DFT results

Task: estimate the transition-state theory on HSE06-D3(BJ)//r2SCAN+rVV10 result for the etch step F2(g) → F (near the surface, with no covalent bond to it) + F (on the site's own Si), with none of the surface's bonds parted, where F isn't free, but shares its unpaired electron with O, 2.1 Å away (the first reaction of F2 near the Si-O back bond of (*O)3SiF) on silanol-terminated alpha-cristobalite SiO2 (101) surface, 4.9 OH nm⁻², all single silanols (cell area 1.63 nm²) (remark: r2SCAN+rVV10 missed its lab check on barriers; a lower path may exist; a spin crossing wasn't calculated; another bond may react more easily).
Answer: log10 r (r in s⁻¹ per free site) from the gas phase at 1 Torr, 25 °C -31.5, log10 r (r in s⁻¹ per free site) from the gas phase at 1 Torr, 250 °C -16.6 and log10 r (r in s⁻¹ per free site) from the gas phase at 1 Torr, 600 °C -8.5

Q: What does transition-state theory on HSE06-D3(BJ)//r2SCAN+rVV10 give for the etch step Cl2(g) → Cl (on a further Si) + Cl (on a further Si), with the surface's Si-Si and Si-Si parted (the first reaction of Cl2 near the Si-Si back bond of (*Si)SiCl3; once the site has reacted with 2 HCl) on Si(111) terminated with one H per outermost Si atom (cell area 1.15 nm²) (remark: r2SCAN+rVV10 missed its lab check on barriers; another bond may react more easily; its electronic state is in doubt)?
A: The log10 r (r in s⁻¹ per free site) from the gas phase at 1 Torr, 25 °C is -10.1, the log10 r (r in s⁻¹ per free site) from the gas phase at 1 Torr, 250 °C is -4.4, the log10 r (r in s⁻¹ per free site) from the gas phase at 1 Torr, 600 °C is -1.1, the log10 of the rate constant (s⁻¹) from the adsorbed state at 25 °C is -5.1, the log10 of the rate constant (s⁻¹) from the adsorbed state at 250 °C is 2.4 and the log10 of the rate constant (s⁻¹) from the adsorbed state at 600 °C is 6.4.